Calculated properties

## lithium tantalum niobium oxide Li2TaNbO6 (space group #148)
DFT-PBEsol results
ΔE_f: -2.70 eV atom⁻¹